gas-phase reaction Pt(C5Me5)Me3 → Pt(C5Me5)Me2 + Me
functional: r²SCAN-D4//PBE0-D3(BJ)
remark: not checked against measurements
bond dissociation enthalpy, ΔH_298: 197.9 kJ/mol

ferroelectric orthorhombic HfO2, W_Hf defect
functional: r²SCAN with HSE06 band edges
zero-phonon transition energy for electron capture by the q = +2 defect: 3.12 eV
reorganization energy for electron capture by the q = +2 defect: 0.82 eV
mean energy of the phonons coupled to electron capture by a center of charge +2: 80 meV
Huang–Rhys factor S (lower bound, electron capture, q = +2): 10.3
configuration-coordinate crossing-point barrier for electron capture by the +2 charge state: 1.62 eV
spectral width of the emission at T = 300 K (e⁻ capture, initial q = +2): 0.63 eV

a-SiOCN (11 at.% H, Si40O40N18C10H14 supercell), reaction Si-C + H2O → Si-OH + H-C of one molecule with one Si-C bond, averaged over 3 representative bonds
functional: r²SCAN+rVV10
remark: barely checked against measurements; the glass is a bond-switching model; probably about 0.2 eV too low, to judge by coupled cluster on molecules
saddle-point energy (isolated molecule + pristine glass taken as zero): 1.60 eV
Ea (from the molecule's lowest state next to the bond): 2.16 eV

α-AlF3(01-12) at its fivefold site, reaction Al(NH2)* + 2 F* → Al vacancy + AlF2(NH2)(g) at a top Al atom (originally bonded to 5 F), 1.92 nm² cell
functional: RPBE//r²SCAN+rVV10
remark: not checked against measurements
desorption energy of the etching product: 3.49 eV

Cu at the Σ9 (114)[1-10] symmetric tilt grain boundary in bcc Mo, substituted for Mo, areal solute concentration 2.37 atoms/nm²
functional: LAK + Landauer transport
remark: the same calculation in r2SCAN missed its lab check on pure metals' clean boundaries; may not be converged
segregation-induced change in GB specific resistance: -0.091 fΩ m²
Sharvin-corrected specific resistance: 0.868 fΩ m²
mean electron reflectance: 50.7 %
Landauer conductance per unit area: 0.5840 ×10¹⁵ S/m²

amorphous indium-gallium oxide (2:1 In:Ga), In atom (bonded to 5 O; 3.54 Å from the defect) at an O vacancy (charge +2; the missing O was bonded to 1 In and 2 Ga; nearest metals Ga at 2.1 Å, In at 2.4 Å, Ga at 2.6 Å, In at 3.3 Å and In at 3.3 Å)
functional: HSE06 on r²SCAN geometries
remark: such values missed their lab check, which had only other elements; a learned potential made the glass
¹¹⁵In nuclear quadrupole coupling constant (C_Q): 223 MHz

Sc on W's site in free-standing monolayer 2H-WS2
functional: dielectric-dependent range-separated hybrid r²SCAN
remark: such values missed their lab check
(+1/0) donor level above the valence band: 0.27 eV
donor ionization energy (+1/0): 2.66 eV
CTL (+1/0) w.r.t. vacuum: -6.16 eV
acceptor ionization energy (0/-1): 1.29 eV
(0/-1) acceptor level below the conduction band: 1.64 eV
CTL (0/-1) w.r.t. vacuum: -5.15 eV

interstitial molecular O2 in amorphous In-Ga-Zn-O with In:Ga:Zn of 3:2:1, at a void-edge site hosting molecular O2 (S = 1) at q = 0, neither O coordinated to a metal, EF = EC, O2 gas reference
functional: HSE06
remark: a learned potential made the glass; not checked against measurements, and a related check on crystals missed; without dispersion; one site in one model; includes a lasting rearrangement of the glass
formation energy at charge -2: 0.39 eV

gas-phase DI channel e⁻ + CH3CCl3 → 2e⁻ + CH3CCl2⁺ + Cl, parent molecule: 1,1,1-trichloroethane
functional: ωB97M-V//ωB97X-D3(BJ)
thermochemical threshold Eth(0 K): 10.72 eV

Si0.5Ge0.5(100) with Si–OH and Ge–H on every dimer, alternating sides along the dimer row, C atom (in C2H6In; bonded to 3 H and In; one of 2 alike) of reacted InMe3 (split into C2H6In (on Ge and O) and CH3 (on Si)), surface concentration Γ = 0.82 nm⁻²
functional: HSE06 ΔSCF on r²SCAN+rVV10 geometries
remark: its lab check passed, but had no case like this; one random arrangement of the alloy; other products may be lower
C 1s XPS peak position on a binding-energy scale zeroed at the adsorbate-free surface's vacuum level and calibrated with one measured line: 287.97 eV

amorphous indium-gallium oxide (1:1 In:Ga), O atom (bonded to 2 In and 2 Ga; 2.74 Å from the defect) at interstitial H (charge -1; as H on metal; nearest metals In at 1.9 Å, In at 2.3 Å, In at 2.7 Å, In at 3.2 Å and Ga at 3.4 Å)
functional: r²SCAN
remark: not checked against measurements; a learned potential made the glass; usually not the lowest form at this charge; without the cell's charged background, about 0.2 eV higher per unit of positive charge; with the core hole its sign may differ
O 1s BE shift (initial state only) vs. mean O BE of the defect-free film: 0.04 eV
initial-state contribution to the O 1s binding energy shift, referenced to the same atom with no defect present: -0.10 eV

Al on Ga's site near the interface of amorphous Al2O3 on amorphous InGa3Zn2O8, 0.3 Å into the amorphous InGa3Zn2O8 from interface 1, at a site bonded to 4 O, Fermi level at the VBM of amorphous InGa3Zn2O8, against fcc Al and α-Ga
functional: HISS
remark: one site in one model; a hybrid's energy for a metal is a doubtful reference; not checked against measurements
formation energy of the defect with charge q = 0: -2.87 eV

Ag in Fm-3m, cubic, free-standing 3.08 nm thick (111) film, at 300 K, for charge transport in the [1-21] direction in a slab of 13 atomic planes
functional: PBEsol + non-self-consistent spin-orbit coupling on rescaled r²SCAN geometries
remark: not checked against measurements
width-normalized ballistic conductance: 33.6 G₀/nm
conductance per unit cross-section in the ballistic limit: 0.857 ×10¹⁵ S/m²
conductance per unit cross section relative to bulk in the ballistic limit: 0.968
conductivity ratio σ/σ_bulk assuming equal, constant relaxation times: 0.939

amorphous InGaZnO_x (In/Ga/Zn molar ratio 2/2/1), In atom (bonded to 5 O; to 4 O without the defect; 3.01 Å from the defect) at interstitial H (charge +1; as a hydroxyl; nearest metals Ga at 2.4 Å, In at 2.6 Å, In at 2.7 Å, In at 3.0 Å and Ga at 3.3 Å)
functional: r²SCAN
remark: not checked against measurements; a learned potential made the glass; includes a lasting rearrangement of the glass; without the cell's charged background, about 0.2 eV higher per unit of positive charge; with the core hole its sign may differ
In 1s BE shift (initial state only) vs. mean In BE of the defect-free film: 0.16 eV
initial-state contribution to the In 1s binding energy shift, referenced to the same atom with no defect present: 0.25 eV

O-deficient site (V_O) with added F close to the a-HfO2/a-InGa3Zn2O8 interface, at a depth of 5.8 Å in amorphous HfO2 from interface 1
functional: HISS
remark: one site in one model; a lower structure may be missing; not checked against measurements
DFT reaction energy of passivation against F2 molecules, EF at mid-gap in amorphous InGa3Zn2O8 (negative values exothermic): -3.12 eV
reaction energy of passivation by HF with release of 1/2 H2, Fermi level at midgap of amorphous InGa3Zn2O8 (negative = exothermic): -0.08 eV

Au lattice-matched in-plane to an Nb(100) substrate, 2 monolayers
functional: r²SCAN+rVV10
work function (WF): 4.42 eV
d_min between first-ML atoms and substrate Nb: 2.81 Å
net atomic charge from Bader analysis, per first-layer atom: -0.62 e
absolute Hirshfeld spin moment per atom of the top layer: 0.00 Bohr magnetons
top-layer εd relative to EF: -3.78 eV